Computed values

| Formula | Space group | System | Functional | Remark | Result |
|---|---|---|---|---|---|
| amorphous 1:3:2 indium-gallium-zinc oxide | - | O atom (bonded to 1 In, 1 Ga and 1 Zn; 3.53 Å from the defect) at an O vacancy holding one H (charge -1; as H on metal; the missing O was bonded to 2 Ga and 1 Zn; nearest metals Ga at 1.5 Å, Ga at 1.7 Å, Zn at 2.3 Å, Ga at 3.2 Å and Ga at 3.3 Å) | r2SCAN | such values missed their lab check; a learned potential made the glass; metals trap two of the electrons, and in HSE06 such forms are almost never as stable as charge +1 | NQCC C_Q for ¹⁷O 4.95 MHz; η (EFG) 0.78 |
| reaction Sc(MeCp)3* → Sc(MeCp)2* + (MeCp)* on Al/Sc-terminated Al3Sc(111) precovered with 15.3 Al per nm² | - | 2.03 nm² cell | rev-vdW-DF2 | this method missed its lab check on clean surfaces' barriers; the surface itself rearranges; the barrier may be too high, as the path starts above the reactants' lowest state; only an estimate, as no saddle converged | activation energy from the adsorbed reactant 1.14 eV |
| β-Ga2O3 | C2/m | F on O's site next to Fe on Ga's site, charge 0, spin 2, on the O site with 3 Ga at a mean 1.91 Å and the Ga site with 6 O at a mean 2.00 Å, about C1 symmetry, nucleus: Ga with 4 O at 1.82 to 1.87 Å, 3.3 Å from the atom with the most spin | DD-PBE0 on HSE06 geometries | - | e²qQ/h for ⁶⁹Ga 18.0 MHz; ∫(ρ↑ − ρ↓) dV over the atom's Voronoi cell 0.004 electrons |
| amorphous 1:4:1 indium-gallium-zinc oxide | - | O atom (bonded to 2 Ga and 1 Zn at 1.82 to 1.96 Å), defect-free, quenched sample 7 | HSE06 on r2SCAN geometries | such values missed their lab check; a learned potential made the glass | NQCC C_Q for ¹⁷O -4.98 MHz |